wolframite-type TaGaO4, zirconium atom occupying a gallium lattice site, sublattice concentration 1/4 by DFT-r2SCAN => lattice constant a 4.658 Å, lattice constant b 5.626 Å, lattice constant c 5.049 Å, mean distance from the doped site to its 6 nearest neighbours 2.090 Å, change in volume per atom 4.031 %
Ta3WMn2, (101) film, about 12 Å thick ({310} on the underlying cubic axes) by DFT-PBEsol => lattice constant a 3.091 Å, lattice constant b 9.821 Å, mean distance to the nearest neighbour 2.615 Å, height between the outermost atoms 10.68 Å
Co2RhTa (space group P4/mmm) by DFT-r2SCAN => lattice constant a 3.718 Å, lattice constant c 3.671 Å
NbTa2ZrN4 (space group P4mm) by DFT-r2SCAN => lattice constant a 3.108 Å, lattice constant c 9.102 Å, density 11.37 g/cm³, mean distance to the nearest neighbour 2.212 Å, shortest distance between two atoms 2.209 Å
SnIn3Cu4 (space group Pmm2), gallium atom occupying an indium lattice site (site 2 of 3), sublattice concentration 1/12 by DFT-r2SCAN => lattice constant a 3.441 Å, lattice constant b 4.145 Å, lattice constant c 9.739 Å, mean distance from the doped site to its 7 nearest neighbours 2.653 Å, change in volume per atom -1.397 %
WTa2, (001) surface slab, thickness t ≈ 10 Å by DFT-PBEsol => lattice constant a 3.222 Å, mean distance to the nearest neighbour 2.718 Å, height between the outermost atoms 7.838 Å
Al3GaAs4 (space group R3m) by DFT-r2SCAN => lattice constant a 4.013 Å, lattice constant c 78.63 Å
antifluorite Mg2Ge (space group Fm-3m), lithium atom occupying a magnesium lattice site, sublattice concentration 1/32 by DFT-r2SCAN => lattice constant a 6.363 Å, mean distance from the doped site to its 4 nearest neighbours 2.778 Å, change in volume per atom -0.165 %
AlAg2Ca5 (space group Fmmm) by DFT-r2SCAN => lattice constant a 11.36 Å, lattice constant b 11.37 Å, lattice constant c 14.80 Å
AcOBr (space group P4/nmm) by DFT-PBEsol => lattice constant a 4.262 Å, lattice constant c 7.432 Å [experimental value: a = 4.27, c = 7.4 Å (PbFCl type, X-ray diffraction)]
Ge3N4 (space group I41/amd), Cu substituting for Ge (4-fold site), 1 in 12 by DFT-r2SCAN => lattice constant a 5.831 Å, lattice constant c 8.245 Å, mean distance from the doped site to its 4 nearest neighbours 1.952 Å, change in volume per atom 0.810 %
CdBaP2O7 (space group P-1) by DFT-HSE06 => lattice constant a 5.686 Å, lattice constant b 7.097 Å, lattice constant c 7.686 Å
Ga2Au3Pd3 (space group P-62m), zinc atom occupying a palladium lattice site, sublattice concentration 1/9 by DFT-r2SCAN => lattice constant a 6.996 Å, lattice constant c 2.983 Å, mean distance from the doped site to its 12 nearest neighbours 2.815 Å, change in volume per atom 0.167 %
Cu3N (space group Pm-3m), V substituting for Cu, 1 in 24 by DFT-r2SCAN => lattice constant a 3.795 Å, mean distance from the doped site to its 2 nearest neighbours 1.930 Å, change in volume per atom 0.431 %
BiNbO4 (space group I41/a) by DFT-HSE06 => lattice constant a 5.312 Å, lattice constant c 11.35 Å, density 7.588 g/cm³, mean distance to the nearest neighbour 1.955 Å, mean distance from Bi to its 8 nearest neighbours 2.448 Å [experimental value: BiNbO4 (phase not stated): density = 7.297 g/cm³ (from XRD lattice parameters)]
Hf3BSe3 (space group P2_1/m) by DFT-r2SCAN => lattice constant a 7.493 Å, lattice constant b 3.610 Å, lattice constant c 10.41 Å